β-Si3N4(0001) with 6.0 NH2 and 6.0 NH per nm², after 4.0 exchanges per nm² of NH2 for Cl, one impact of a neutral 25 eV Ar atom, incident along the normal, aimed at a point 0.1 Å from the highest Si atom, on a line that passes 0.53 Å from H 0.8 Å above the top and 0.93 Å from N at the top, slab at 0 K, at the moment of the greatest force on the projectile by PBEsol on r2SCAN geometries (remark: not checked against measurements; one trajectory, not a mean) -> potential energy V (zero for the slab at rest with the projectile far away) 5.87 eV
clean Si0.5Ge0.5(100)-p(2×2) surface with buckled dimers, one impact of a neutral 35 eV Ar atom, incident along the normal, aimed at a point 0.1 Å from the highest Si atom, on a line that passes 0.10 Å from Si 0.9 Å below the top and 1.97 Å from Ge 3.1 Å below the top, slab at 0 K, at the moment of the greatest force on the projectile by r2SCAN (remark: not checked against measurements; one trajectory, not a mean) -> potential energy V (zero for the slab at rest with the projectile far away) 16.82 eV